First-principles data

When MgPt4Zn2Ge (space group P4/mmm, no. 123) is calculated with PET-OMat-S (machine-learned potential), the E_form is -0.6 eV/atom.
When RbAuS2 (space group P4/mbm) is calculated with PET-MAD-S 1.6 (machine-learned potential), the E_form is -0.7 eV/atom.
We ran MS-PBEl on AuSn4Sb (space group C2/c, no. 15) (remark: doubtful: it includes the strain energy of another functional's geometry) and found that its E_form is 0.0 eV/atom.
When a nanosheet of WMo3ReS10 (space group Cm, no. 8) (1 layer) is calculated with rev-vdW-DF2 (remark: doubtful: it includes the strain energy of another functional's geometry), the E_form is -0.9 eV/atom.
We ran MS-PBEl on PrMn2Ge2 (space group I4/mmm, no. 139) (remark: doubtful: it includes the strain energy of another functional's geometry) and found that its E_form is -0.5 eV/atom.
When Ca6Ir6Al2Ga (space group Immm) is calculated with r2SCAN, the E_form is -0.7 eV/atom.
We ran r²SCAN+D4 on HgZn5Se2Te4 (space group P3, no. 143) (remark: doubtful: it includes the strain energy of another functional's geometry) and found that its E_form is -0.5 eV/atom.
When Cs3Au2I (space group C2/c, no. 15) is calculated with SevenNet-l3i5 (machine-learned potential), the E_form is -0.8 eV/atom.
When Ta2V3Mo (space group R-3m) is calculated with PET-OMAD-S (machine-learned potential), the E_form is -0.1 eV/atom.
We ran PBEsol on FeGe3 (space group P-1, no. 2) and found that its E_form is -0.1 eV/atom.
We ran PBEsol on Ru2GeSn (space group P4/mmm) and found that its E_form is -0.2 eV/atom.
When Ca3Hg2As3P (space group Cm) is calculated with PET-OMAD-S (machine-learned potential), the E_form is -0.7 eV/atom.
We ran r²SCAN+rVV10 on Sr2TcO4 (space group I4/mmm) (remark: doubtful: it includes the strain energy of another functional's geometry) and found that its E_form is -2.6 eV/atom.
We ran LDA on ZrSn3O8 (space group I-42m, no. 121) (remark: doubtful: it includes the strain energy of another functional's geometry) and found that its E_form is -2.4 eV/atom.
When ScAgAl (space group P-62c, no. 190) is calculated with HSE06, the E_form is -0.4 eV/atom.
We ran MACE-MPA-0 (machine-learned potential) on Ru5Co3Ge2Si6 (space group P4mm, no. 99) and found that its E_form is -0.4 eV/atom.
When TaNb3C5 (space group Cm) is calculated with mBEEF (remark: doubtful: it includes the strain energy of another functional's geometry), the E_form is -0.1 eV/atom.
When Zr3Ti3CoS2 (space group P-62m, no. 189) is calculated with MACE-MPA-0 (machine-learned potential), the E_form is -0.8 eV/atom.
When ordered Mg0.75Zn0.25Se (space group P-43m, no. 215) is calculated with PBEsol, the E_form is -1.1 eV/atom.
When AgCrSnSe4 (space group Imma) is calculated with r2SCAN, the E_form is -0.5 eV/atom.
We ran MACE-MPA-0 (machine-learned potential) on Pt9Li2Ag (space group P-3m1, no. 164) and found that its E_form is -0.2 eV/atom.
When tetragonal perovskite CsSrCl3 is calculated with TPSS, the E_form is -2.4 eV/atom.
We ran r2SCAN on InSiO3 (space group P-31m, no. 162) and found that its E_form is -2.2 eV/atom.
When HgZnSn2Sb4 (space group Ama2, no. 40) is calculated with SOGGA (remark: doubtful: it includes the strain energy of another functional's geometry), the E_form is 0.1 eV/atom.
When BeSiP2 (space group I-42d) is calculated with r2SCAN, the E_form is -0.5 eV/atom.
We ran PBEsol on Fe2Ni7 (space group P-31m, no. 162) and found that its E_form is 0.0 eV/atom.
When Hf4P5 (space group I4/m, no. 87) is calculated with PBEsol, the E_form is -1.1 eV/atom.
When Ca4AgAuCu8As6 (space group I-42m, no. 121) is calculated with PBEsol, the E_form is -0.5 eV/atom.
When Pd3PtSn8 (space group Pm-3m, no. 221) is calculated with PBEsol, the E_form is -0.4 eV/atom.
We ran r²SCAN+rVV10 on Ag2Al (space group C2/c, no. 15) and found that its E_form is 0.0 eV/atom.
When Rb2K2Cd2SnSi (space group Amm2, no. 38) is calculated with PBEsol, the E_form is -0.1 eV/atom.
We ran r2SCAN on ScW (space group P4/nmm, no. 129) and found that its E_form is 0.1 eV/atom.